Calculated properties

galena (PbS) in Fm-3m, Se substituting for S, 1 in 16 by rev-vdW-DF2 -> substitution energy E$_{sub}$ 0.27 eV